DFT results

Task: estimate the r2SCAN result for cubic Ba4ZnNb3O12 in Im-3m.
Answer: real part of the dielectric constant at a wavelength of 633 nm 4.1 and imaginary permittivity ε″ at 633 nm 0.15

Q: What does r2SCAN give for Cu5Zn7 in C2/m?
A: The real part of the dielectric constant at a wavelength of 633 nm is -12 and the imaginary permittivity ε″ at 633 nm is 8.2.

Q: What does r2SCAN give for cubic ScMgAgAu in F-43m?
A: The real part of the dielectric constant at a wavelength of 633 nm is -4.7 and the imaginary permittivity ε″ at 633 nm is 7.6.

Q: What does r2SCAN give for tetragonal Tm2Cu2In in P4/mbm?
A: The real part of the dielectric constant at a wavelength of 633 nm is -2.7 and the imaginary permittivity ε″ at 633 nm is 15.

Q: What does r2SCAN give for tetragonal Zr3Zn2Al in P4/mmm?
A: The real part of the dielectric constant at a wavelength of 633 nm is -0.31 and the imaginary permittivity ε″ at 633 nm is 20.

Q: What does r2SCAN give for tetragonal SrRhGe3 in I4mm?
A: The real part of the dielectric constant at a wavelength of 633 nm is -7.7 and the imaginary permittivity ε″ at 633 nm is 11.

Task: estimate the r2SCAN result for orthorhombic LaPdGaAl2 in Imm2.
Answer: real part of the dielectric constant at a wavelength of 633 nm -7.3 and imaginary permittivity ε″ at 633 nm 19

Q: What does r2SCAN give for tetragonal Ti2RhSn in P4/mmm?
A: The real part of the dielectric constant at a wavelength of 633 nm is -1.2 and the imaginary permittivity ε″ at 633 nm is 19.

Q: What does r2SCAN give for tetragonal SrPdP in I41md?
A: The real part of the dielectric constant at a wavelength of 633 nm is 2.8 and the imaginary permittivity ε″ at 633 nm is 14.

Task: estimate the r2SCAN result for BaMgPt2Sn in I-4m2.
Answer: real part of the dielectric constant at a wavelength of 633 nm -5.9 and imaginary permittivity ε″ at 633 nm 10

Task: estimate the r2SCAN result for orthorhombic Hf2PdPt in Amm2.
Answer: real part of the dielectric constant at a wavelength of 633 nm -3.9 and imaginary permittivity ε″ at 633 nm 19

Task: estimate the r2SCAN result for tetragonal Ba2SrAg3O6 in P4/mmm.
Answer: real part of the dielectric constant at a wavelength of 633 nm 0.90 and imaginary permittivity ε″ at 633 nm 1.8

Q: What does r2SCAN give for La2Pt4In3Si in P-4m2?
A: The real part of the dielectric constant at a wavelength of 633 nm is -4.1 and the imaginary permittivity ε″ at 633 nm is 13.

Q: What does r2SCAN give for hexagonal ZrAg2 in P6/mmm?
A: The real part of the dielectric constant at a wavelength of 633 nm is -7.8 and the imaginary permittivity ε″ at 633 nm is 35.

Task: estimate the r2SCAN result for tetragonal thorium diarsenide.
Answer: real part of the dielectric constant at a wavelength of 633 nm 3.3 and imaginary permittivity ε″ at 633 nm 6.7

Task: estimate the r2SCAN result for HfAgZn14 in Amm2.
Answer: real part of the dielectric constant at a wavelength of 633 nm -15 and imaginary permittivity ε″ at 633 nm 34